compound, symmetry, system, method, remark, result
PbCa₂O₃, "P3̄m1, trigonal", -, PBEsol, -, elastic constant C13 71.17 GPa; elastic constant C33 197.5 GPa; elastic constant C44 66.18 GPa; Poisson's ratio (Hill average) 0.257; longitudinal speed of sound in a polycrystal 5.549 km/s; transverse speed of sound in a polycrystal 3.173 km/s
PtFe₇, "I4/mmm, tetragonal", -, r2SCAN, -, elastic constant C13 160.4 GPa; elastic constant C33 267.7 GPa; elastic constant C44 106.0 GPa; largest spin moment on one atom 2.962 μB; orbital moment of the most magnetic element 0.055 μB; Poisson's ratio (Hill average) 0.321
Sc2CoAl, P4/mmm, -, LDA, -, elastic constant C13 88.79 GPa; elastic constant C33 110.7 GPa; elastic constant C44 63.01 GPa; largest spin moment on one atom 0.000 μB; Poisson's ratio (Hill average) 0.319; longitudinal speed of sound in a polycrystal 5.976 km/s
Li₅PTe, "P4/mmm, tetragonal", on the lattice of Li5PSe, LDA, -, elastic constant C13 44.37 GPa; elastic constant C33 93.95 GPa; elastic constant C44 60.99 GPa; Poisson's ratio (Hill average) 0.228; longitudinal speed of sound in a polycrystal 5.922 km/s; transverse speed of sound in a polycrystal 3.514 km/s
Y₂C (diyttrium carbide), "R3̄m, rhombohedral", -, PBEsol, -, elastic constant C13 21.92 GPa; elastic constant C33 102.5 GPa; elastic constant C44 11.54 GPa; Poisson's ratio (Hill average) 0.310; longitudinal speed of sound in a polycrystal 4.585 km/s; transverse speed of sound in a polycrystal 2.406 km/s
AlAuPd₂, "P4/mmm, tetragonal", -, PBEsol, -, elastic constant C13 163.3 GPa; elastic constant C33 212.6 GPa; elastic constant C44 81.93 GPa; Poisson's ratio (Hill average) 0.365; longitudinal speed of sound in a polycrystal 4.519 km/s; transverse speed of sound in a polycrystal 2.080 km/s
FrAg3S2, P-3m1, -, r2SCAN, -, elastic constant C13 9.67 GPa; elastic constant C33 10.06 GPa; elastic constant C44 10.04 GPa; Poisson's ratio (Hill average) 0.263; longitudinal speed of sound in a polycrystal 2.054 km/s; transverse speed of sound in a polycrystal 1.165 km/s
AlFe₃U₂, "P6₃/mmc, hexagonal", -, r2SCAN, doubtful, elastic constant C13 52.14 GPa; elastic constant C33 228.4 GPa; elastic constant C44 43.51 GPa; largest spin moment on one atom 2.236 μB; Poisson's ratio (Hill average) 0.371; longitudinal speed of sound in a polycrystal 3.510 km/s
MgSr₂S₃, "P3̄m1, trigonal", -, r2SCAN, -, elastic constant C13 37.56 GPa; elastic constant C33 107.7 GPa; elastic constant C44 41.03 GPa; Poisson's ratio (Hill average) 0.263; longitudinal speed of sound in a polycrystal 5.516 km/s; transverse speed of sound in a polycrystal 3.128 km/s
AlNiAsSe, "R3m, rhombohedral", -, r2SCAN, -, elastic constant C13 51.18 GPa; elastic constant C33 97.09 GPa; elastic constant C44 9.93 GPa; Poisson's ratio (Hill average) 0.381; longitudinal speed of sound in a polycrystal 4.638 km/s; transverse speed of sound in a polycrystal 2.037 km/s
CuZrN2, P3m1, -, HSE06, -, elastic constant C13 98.98 GPa; elastic constant C33 314.2 GPa; elastic constant C44 34.93 GPa; Poisson's ratio (Hill average) 0.393; longitudinal speed of sound in a polycrystal 6.179 km/s; transverse speed of sound in a polycrystal 2.599 km/s
GaNaS₂, "I4̄2d, tetragonal", -, r2SCAN, -, elastic constant C13 33.89 GPa; elastic constant C33 33.27 GPa; elastic constant C44 23.89 GPa; Poisson's ratio (Hill average) 0.356; longitudinal speed of sound in a polycrystal 4.402 km/s; transverse speed of sound in a polycrystal 2.082 km/s
RuSi₂, "P4/mmm, tetragonal", -, r2SCAN, -, elastic constant C13 109.6 GPa; elastic constant C33 433.0 GPa; elastic constant C44 95.92 GPa; Poisson's ratio (Hill average) 0.254; longitudinal speed of sound in a polycrystal 7.459 km/s; transverse speed of sound in a polycrystal 4.283 km/s
Ca₄As₂HBr, "R3̄m, rhombohedral", -, PBEsol, -, elastic constant C13 23.86 GPa; elastic constant C33 29.29 GPa; elastic constant C44 23.70 GPa; Poisson's ratio (Hill average) 0.265; longitudinal speed of sound in a polycrystal 4.093 km/s; transverse speed of sound in a polycrystal 2.316 km/s
Al₂Ca₂Te₅, "P3̄m1, trigonal", -, rev-vdW-DF2, -, elastic constant C13 14.42 GPa; elastic constant C33 43.11 GPa; elastic constant C44 11.05 GPa; Poisson's ratio (Hill average) 0.284
infinite-layer CuSrO₂, "P4/mmm, tetragonal", -, optB88-vdW, -, elastic constant C13 43.02 GPa; elastic constant C33 169.0 GPa; elastic constant C44 53.92 GPa; Poisson's ratio (Hill average) 0.249; longitudinal speed of sound in a polycrystal 6.029 km/s; transverse speed of sound in a polycrystal 3.484 km/s
Ga₄Fe₃Mn, "P4/mmm, tetragonal", -, PBEsol, -, elastic constant C13 154.5 GPa; elastic constant C33 242.2 GPa; elastic constant C44 127.7 GPa; largest spin moment on one atom 2.235 μB; Poisson's ratio (Hill average) 0.299; longitudinal speed of sound in a polycrystal 5.833 km/s
VPd5Si, P4/mmm, on the lattice of TiPd5Si, r2SCAN, -, elastic constant C13 129.5 GPa; elastic constant C33 273.4 GPa; elastic constant C44 76.44 GPa; largest spin moment on one atom 1.765 μB; Poisson's ratio (Hill average) 0.316; longitudinal speed of sound in a polycrystal 5.336 km/s
D022 InPd₃, -, -, HSE06, -, elastic constant C13 144.2 GPa; elastic constant C33 178.7 GPa; elastic constant C44 80.87 GPa; Poisson's ratio (Hill average) 0.362; longitudinal speed of sound in a polycrystal 4.375 km/s; transverse speed of sound in a polycrystal 2.033 km/s
InAl4NSb4, I-4, at 1 GPa, PBEsol, -, elastic constant C13 57.59 GPa; elastic constant C33 98.03 GPa; elastic constant C44 42.49 GPa; Poisson's ratio (Hill average) 0.305; longitudinal speed of sound in a polycrystal 4.774 km/s; transverse speed of sound in a polycrystal 2.530 km/s
Mg₄K₂Cs₂Sb₃As, "I4mm, tetragonal", -, PBEsol, -, elastic constant C13 12.48 GPa; elastic constant C33 23.46 GPa; elastic constant C44 7.88 GPa; Poisson's ratio (Hill average) 0.246; longitudinal speed of sound in a polycrystal 3.130 km/s; transverse speed of sound in a polycrystal 1.816 km/s
TaZrScO₆, "P3̄1c, trigonal", -, PBEsol, -, elastic constant C13 112.4 GPa; elastic constant C33 194.1 GPa; elastic constant C44 91.55 GPa; Poisson's ratio (Hill average) 0.287; longitudinal speed of sound in a polycrystal 6.795 km/s; transverse speed of sound in a polycrystal 3.715 km/s
NiPt₆Ru, "P4/mmm, tetragonal", on the lattice of RuIr6Ni, PBEsol, -, elastic constant C13 303.8 GPa; elastic constant C33 492.7 GPa; elastic constant C44 158.4 GPa; Poisson's ratio (Hill average) 0.344; longitudinal speed of sound in a polycrystal 5.170 km/s; transverse speed of sound in a polycrystal 2.524 km/s
Sn₃VTi₄, "I4/mmm, tetragonal", -, PBEsol, -, elastic constant C13 90.01 GPa; elastic constant C33 165.7 GPa; elastic constant C44 69.88 GPa; largest spin moment on one atom 0.402 μB; Poisson's ratio (Hill average) 0.347
Co3Pt4Cu, P4/mmm, -, PBEsol, -, elastic constant C13 186.3 GPa; elastic constant C33 323.2 GPa; elastic constant C44 132.5 GPa; largest spin moment on one atom 1.910 μB; Poisson's ratio (Hill average) 0.301; longitudinal speed of sound in a polycrystal 4.910 km/s
Hf₂Al₂BaO₈, "P3̄, trigonal", -, PBEsol, -, elastic constant C13 53.68 GPa; elastic constant C33 95.16 GPa; elastic constant C44 20.23 GPa; Poisson's ratio (Hill average) 0.351; longitudinal speed of sound in a polycrystal 4.599 km/s; transverse speed of sound in a polycrystal 2.201 km/s
SrPtCuZn, R3m, -, HSE06, -, elastic constant C13 21.30 GPa; elastic constant C33 86.99 GPa; elastic constant C44 14.29 GPa; Poisson's ratio (Hill average) 0.312; longitudinal speed of sound in a polycrystal 3.472 km/s; transverse speed of sound in a polycrystal 1.815 km/s
VAlMg₂O₆, "R3, rhombohedral", -, PBEsol, -, elastic constant C13 85.81 GPa; elastic constant C33 284.2 GPa; elastic constant C44 76.08 GPa; Poisson's ratio (Hill average) 0.279; longitudinal speed of sound in a polycrystal 8.710 km/s; transverse speed of sound in a polycrystal 4.822 km/s
BaGe₇P₁₂, "R3̄, rhombohedral", -, PBEsol, -, elastic constant C13 18.92 GPa; elastic constant C33 85.83 GPa; elastic constant C44 28.25 GPa; Poisson's ratio (Hill average) 0.201; longitudinal speed of sound in a polycrystal 4.787 km/s; transverse speed of sound in a polycrystal 2.928 km/s
SnTa₂, "I4/mmm, tetragonal", -, PBEsol, -, elastic constant C13 116.7 GPa; elastic constant C33 314.3 GPa; elastic constant C44 99.47 GPa; Poisson's ratio (Hill average) 0.282; longitudinal speed of sound in a polycrystal 4.580 km/s; transverse speed of sound in a polycrystal 2.522 km/s
LaRuCrSi2, I-4m2, -, r2SCAN, -, elastic constant C13 75.39 GPa; elastic constant C33 152.7 GPa; elastic constant C44 83.47 GPa; largest spin moment on one atom 2.808 μB; Poisson's ratio (Hill average) 0.245; longitudinal speed of sound in a polycrystal 5.691 km/s
Au₃Ni₄, "I4/mmm, tetragonal", spins ferromagnetic, PBEsol, -, elastic constant C13 185.3 GPa; elastic constant C33 195.2 GPa; elastic constant C44 79.25 GPa; largest spin moment on one atom 0.536 μB; Poisson's ratio (Hill average) 0.396; longitudinal speed of sound in a polycrystal 4.131 km/s